* Mn7FePd6Ni2 [#5]: DFT-HSE06 (remark: not the ground state; doubtful: it includes the strain energy of another functional's geometry) energy of mixing ΔE_mix (reference states: Mn4Pd3Ni and Fe4Pd3Ni, both in space group I4/mmm) 15.64 meV atom⁻¹